Calculated properties

1. B<sub>4</sub>PAsSb<sub>2</sub> [I-42m]: LDA (remark: doubtful: it includes the strain energy of another functional's geometry) energy of formation 0.15 eV/atom
2. MgGeP2 [R-3m]: r2SCAN energy of formation -0.10 eV/atom
3. Al<sub>3</sub>P<sub>2</sub>As [P3m1]: PET-OMat-S (machine-learned potential) energy of formation -0.57 eV/atom
4. LaYRu<sub>6</sub>B<sub>4</sub> [P6/mmm]: vdW-DF-cx (remark: doubtful: it includes the strain energy of another functional's geometry) energy of formation -0.45 eV/atom
5. barium disilicide (BaSi<sub>2</sub>) [R-3m]: PBE energy of formation -0.23 eV/atom; vs expt.: BaSi2 (Pnma): formation enthalpy -36.6 kcal/mol, or -0.529 eV/atom (298 K)
6. PdAuSnSb [P3m1]: PBE energy of formation -0.23 eV/atom
7. 3R-cuprous aluminate: PBEsol energy of formation -2.16 eV/atom
8. Na3Li3Sb2 [P-6m2]: PBEsol energy of formation -0.47 eV/atom